Simulation summary

## trigonal Sn₄GeS₄Se₆ [P3m1], ε_[0001] = +1.2%, uniaxial
HSE06+D3 results
mean transverse strain: -0.036 %

## hexagonal ScRhGe [P6̄2m], ε_[112̄0] = -1.6%, uniaxial
r2SCAN results
mean transverse strain: 0.491 %